OFR2 gives orthorhombic NiSiTi (Pnma) (ε = +2% along [100], all other strain components zero) a density of states within about 0.4 eV of the Fermi energy of 0.532 states/eV per atom.
HISS predicts that Mo5Ge3 (I4/mcm) (+1.5% uniaxial strain along [001]) has a density of states within about 0.4 eV of the Fermi energy of 0.486 states/eV per atom.
rMS-RPBEl gives Al3Hf2Ru (P63/mmc) a density of states within about 0.4 eV of the Fermi energy of 0.733 states/eV per atom.
PBEsol predicts that AgAuPt3 (P1) has a density of states within about 0.4 eV of the Fermi energy of 0.887 states/eV per atom and an energy per atom referenced to the Cm atomic arrangement of -0.421 meV atom⁻¹.
PBEsol gives Sc3UCo6Ge2 (P3m1) (+3% biaxial strain in the (0001) plane) a density of states within about 0.4 eV of the Fermi energy of 1.044 states/eV per atom, a strain energy E_s of 20.34 meV atom⁻¹ and an average in-plane normal stress (+ tensile, − compressive) of 7.470 GPa.
BLYP predicts that Ag2CoGeSe4 (Pmn21) (remark: not the ground state) has a density of states within about 0.4 eV of the Fermi energy of 0.468 states/eV per atom, a spin polarization P close to the Fermi level of -44.25 % and a maximum local spin moment of 2.048 μB.
SCAN gives Fe3MnCo2Ni6 (Pm) a density of states within about 0.4 eV of the Fermi energy of 0.691 states/eV per atom, a spin polarization P close to the Fermi level of -56.47 % and a maximum local spin moment of 3.520 μB.
BEEF-vdW gives HfS2Te2W (P-3m1) (constrained to the WMoS2Te2 lattice) a density of states within about 0.4 eV of the Fermi energy of 0.500 states/eV per atom.
PBEsol predicts that HfVO4 (I41md) (+1% uniaxial strain along [100]) has a density of states within about 0.4 eV of the Fermi energy of 0.361 states/eV per atom, a spin polarization P close to the Fermi level of 93.93 %, a maximum local spin moment of 0.994 μB, a strain energy E_s of 1.248 meV atom⁻¹ and a uniaxial normal stress (compression negative) of 3.930 GPa.
vdW-DF predicts that GaMo4NiS8 (F-43m) has a density of states within about 0.4 eV of the Fermi energy of 0.472 states/eV per atom.
LDA predicts that AuCuPd2Sn4 (P312) has a density of states within about 0.4 eV of the Fermi energy of 0.383 states/eV per atom.
TASK gives Al2As5B4Sb (Cm) a density of states within about 0.4 eV of the Fermi energy of 0.078 states/eV per atom.
r2SCAN gives Cu3Ge6LiNa2 (R32) a density of states within about 0.4 eV of the Fermi energy of 0.241 states/eV per atom.
SCAN+rVV10 gives PtRhNiAl3 (P4mm) a density of states within about 0.4 eV of the Fermi energy of 0.379 states/eV per atom.
LDA (VWN) predicts that Mo13TaTi2 (P4/mmm) (remark: doubtful) has a density of states within about 0.4 eV of the Fermi energy of 0.604 states/eV per atom.
TASK predicts that Br2CrFGa (P4/mmm) (NM calculation) has a density of states within about 0.4 eV of the Fermi energy of 0.951 states/eV per atom.
rSCAN predicts that Cr3S4 (R-3) (under 8 GPa) has a density of states within about 0.4 eV of the Fermi energy of 0.580 states/eV per atom.
optB88-vdW predicts that VSn3Se5Te3 (P3m1) has a density of states within about 0.4 eV of the Fermi energy of 0.562 states/eV per atom, a spin polarization P close to the Fermi level of 35.04 % and a maximum local spin moment of 1.849 μB.
PBEsol predicts that Ag4ScSr2YZn4 (C2/m) has a density of states within about 0.4 eV of the Fermi energy of 0.730 states/eV per atom, a G_VRH of 17.47 GPa, an aggregate Young's modulus Y (VRH) of 47.36 GPa, a VRH Poisson's ratio of 0.355, a longitudinal sound velocity v_l (polycrystalline) of 3.515 km/s and a polycrystalline transverse sound velocity of 1.667 km/s.
PBEsol predicts that Ag2Ca3P4Zn2 (P-3m1) has a density of states within about 0.4 eV of the Fermi energy of 0.097 states/eV per atom.
PBEsol gives AlGaTa16 (C2/m) (under 5 GPa) a density of states within about 0.4 eV of the Fermi energy of 0.924 states/eV per atom.
rev-vdW-DF2 predicts that SnSi4C7 (Amm2) (on the lattice of GeSi4C7) has a density of states within about 0.4 eV of the Fermi energy of 0.208 states/eV per atom.
r2SCAN gives Cu2Fe4Ti5Zr (I4/mmm) a density of states within about 0.4 eV of the Fermi energy of 0.707 states/eV per atom.
r2SCAN+SOC predicts that AlNb2W12 (I4/m) has a density of states within about 0.4 eV of the Fermi energy of 0.511 states/eV per atom.